Computed values

At the SG4 level, a phosphorus-on-arsenic substitution in Th3P4-type Pa3As4 (1/16 substitution) shows a D(E) averaged from about 0.4 eV below to about 0.4 eV above E_F of 1.442 states/eV per atom. According to PBEsol, a tin-on-gallium substitution (site 3 of 3) in Ba2Pt3PdGa4 (C222) (1/12 substitution) has a D(E) averaged from about 0.4 eV below to about 0.4 eV above E_F of 0.547 states/eV per atom. At the GAM level, the (100) surface of H2V2O5 (C2/m) (11.9 Å film) shows a D(E) averaged from about 0.2 eV below to about 0.2 eV above E_F of 0.436 states/eV per atom, a spin polarization near E_F of 100 % and a largest local spin magnetic moment μ_spin of 1.430 μ_B. At the PBEsol level, the (10-11) surface of RaCa2As2 (P-3m1) (11.2 Å film) shows an EA of 1.92 eV. At the PBEsol level, the (110) surface plane of Zr2TiAu (P4/mmm) (6.6 Å slab) shows a work function φ of 3.91 eV. At the HSE06 level, Ag substituting for Cu (4-fold site) in Y2Cu2O5 (Pnma) (1 in 8) shows a calculated largest gap near E_F of 2.498 eV and a calculated gap between the highest occupied and lowest unoccupied levels of 0.000 eV. According to r²SCAN+D3(BJ), a sheet of Eu3Bi2S4F4 (I4/mmm) (2 layers) has a work function φ of 3.14 eV. According to PET-OMAD-S (machine-learned potential), a neutral nitrogen-site vacancy (next to 2 Mo and 4 Nb) in NbMoN2 (Pmma) (32-atom cell, μ_i = μ_i(pure element)) has a formation enthalpy of 2.79 eV. According to HISS+SOC, Nb5V (C2/m) has a D(E) averaged from about 0.2 eV below to about 0.2 eV above E_F of 1.252 states/eV per atom. According to r2SCAN, Cd5SSeTe3 (Cm) has a volume per atom of 31.7 Å3/atom. At the SevenNet-0+D3(BJ) (machine-learned potential) level, Ge substituting for B (site 2 of 3) in AlB5N6 (C2) (1 in 20) shows an energy of substitution of 2.72 eV. According to r2SCAN, Zn2SnGeP4 (I-4) has a length of lattice vector a of 5.548 Å and a cell length c of 11.04 Å.